PBEsol predicts that Mg$_{5}$HgSTe$_{5}$ [Pmm2] has a hole mass (harmonic mean over directions) of 0.427 m_e.